Simulation summary

step cyclo[CH(SiI2)CHCHCHCH]* → (C5H5)* + SiI2* on Si/Ti-terminated C54-TiSi2(131) (axes a < b < c) by rev-vdW-DF2 (remark: not checked against measurements) → reaction energy at infinite separation of the adsorbed species -0.70 eV
CH3OH(ads) → CH2OH(ads) + H(ads) on Mo(110) at a (CH3)3CN precoverage of 2.9 nm⁻², surface cell area 1.75 nm² by RPBE//rev-vdW-DF2 (remark: not checked against measurements) → reaction energy at infinite separation of the adsorbed species -0.38 eV
BSG (Si30B8O72, B:Si = 4:15), reaction B-O + H2 → B-H + H-O of one molecule with one B-O bond, single site picked for low TS energy, d(B–O) = 1.37 Å, attacked B coordination 3 O, leaving O coordination 1 B + 1 Si, ∠B–O–Si = 124° by PBE0-D3(BJ) on r2SCAN+rVV10 geometries (remark: the same calculation in r2SCAN+rVV10 missed its lab check on reaction energies; the glass is a bond-switching model) → overall reaction energy from the free gas molecule and guest-free glass to the product (negative if downhill) 0.60 eV
formation of C5H5* and SiH2* from cyclo[CH(SiH2)CHCHCHCH]* on silicon-terminated HfSi(210) (axis convention b < c < a) by r2SCAN+rVV10//rev-vdW-DF2 (remark: not checked against measurements) → reaction energy at infinite separation of the adsorbed species -0.74 eV